First-principles data

r2SCAN+rVV10, against HSE06's band edges run on Ga2BiP (#122), interstitial H atom finished: energy separation between the deepest defect level and the nearest band edge = 0.25 eV, donor ionisation energy (E_C − E_D) = 0.25 eV, energy of the defect's acceptor level (E_VBM = 0) = 0.30 eV, ΔE_form(H_i, q = +1) at the VBM = 1.53 eV
r2SCAN+rVV10, against HSE06's band edges run on PrTaO4 (P21/c), interstitial H (remark: 4f levels left out) finished: energy separation between the deepest defect level and the nearest band edge = 0.97 eV, donor ionisation energy (E_C − E_D) = 0.97 eV, energy of the defect's acceptor level (E_VBM = 0) = 4.17 eV, ΔE_form(H_i, q = +1) at the VBM = -2.48 eV
r2SCAN, against HSE06's band edges run on chalcopyrite CuInTe2, Sn substitutional on Cu finished: energy separation between the deepest defect level and the nearest band edge = 0.07 eV
r2SCAN+rVV10, against HSE06's band edges run on As4S5 (P21/m), Ge on As's site finished: energy separation between the deepest defect level and the nearest band edge = 1.20 eV, donor ionisation energy (E_C − E_D) = 1.99 eV, dopant acceptor level above the VBM = 1.20 eV
r2SCAN, against HSE06's band edges run on beta-Y2Si2O7 (#12), interstitial F atom finished: energy separation between the deepest defect level and the nearest band edge = 1.60 eV, energy of the defect's acceptor level (E_VBM = 0) = 1.60 eV
r2SCAN, against HSE06's band edges run on CuIn5S8 thiospinel, P substitutional on S finished: energy separation between the deepest defect level and the nearest band edge = 0.34 eV, dopant acceptor level above the VBM = 0.34 eV
r2SCAN+rVV10, against HSE06's band edges run on MgHg2Te3 (#9), interstitial H atom finished: energy separation between the deepest defect level and the nearest band edge = 0.10 eV, donor ionisation energy (E_C − E_D) = 0.10 eV, energy of the defect's acceptor level (E_VBM = 0) = 0.96 eV, ΔE_form(H_i, q = +1) at the VBM = 0.89 eV
r2SCAN, against HSE06's band edges run on orthorhombic CaZrO3 (Pnma), interstitial Be finished: energy separation between the deepest defect level and the nearest band edge = 0.35 eV
r2SCAN, against HSE06's band edges run on Al2SnO5 (#63), Ta substitutional on Al finished: energy separation between the deepest defect level and the nearest band edge = 1.54 eV
r2SCAN, against HSE06's band edges run on ordered Hf0.5Ti0.5O2 (#2), interstitial Be atom finished: energy separation between the deepest defect level and the nearest band edge = 1.31 eV
r2SCAN+rVV10, against HSE06's band edges run on ordered InTe0.5S2.5 (#1), interstitial H atom finished: energy separation between the deepest defect level and the nearest band edge = 1.03 eV, donor ionisation energy (E_C − E_D) = 1.03 eV, energy of the defect's acceptor level (E_VBM = 0) = 1.56 eV, ΔE_form(H_i, q = +1) at the VBM = -0.85 eV
r2SCAN, against HSE06's band edges run on wurtzite GaN (#186), interstitial Cu atom finished: energy separation between the deepest defect level and the nearest band edge = 0.14 eV
r2SCAN, against HSE06's band edges run on CaBi2O6 (#162), interstitial Ni atom finished: energy separation between the deepest defect level and the nearest band edge = 1.02 eV
r2SCAN+rVV10, against HSE06's band edges run on ReTe2 (#2), interstitial H atom finished: energy separation between the deepest defect level and the nearest band edge = 0.20 eV, donor ionisation energy (E_C − E_D) = 0.20 eV, energy of the defect's acceptor level (E_VBM = 0) = 0.67 eV, ΔE_form(H_i, q = +1) at the VBM = 1.21 eV
r2SCAN+rVV10, against HSE06's band edges run on Ca3Al2P4 (C2/c), interstitial H finished: energy separation between the deepest defect level and the nearest band edge = 0.78 eV, donor ionisation energy (E_C − E_D) = 1.12 eV, energy of the defect's acceptor level (E_VBM = 0) = 0.78 eV, ΔE_form(H_i, q = +1) at the VBM = 0.61 eV
r2SCAN, against HSE06's band edges run on AlTaO4 (Pbcn), interstitial Al finished: energy separation between the deepest defect level and the nearest band edge = 0.85 eV